Computed values

Crystal & Space group & Theory & Remark & Result \\
\hline
Be$_5$Pt & F$\bar{4}$3m & DFT-r2SCAN & doubtful: it includes the strain energy of another functional's geometry & formation energy from the elements -0.49 eV atom⁻¹ \\
AgSn & P$\bar{3}$m1 & DFT-PBEsol & - & electronic DOS in a window of about ±0.2 eV centered on the Fermi energy 0.435 states/eV per atom; Drude plasma energy ħω_p averaged over directions 9.154 eV; Drude ħω_p (ab-plane component) 9.280 eV; c-axis Drude plasma frequency 8.898 eV; ρ$_{0λ}$ averaged over transport directions 7.714 10⁻¹⁶ Ω m²; resistivity–mean free path product in the basal plane 7.480 10⁻¹⁶ Ω m² \\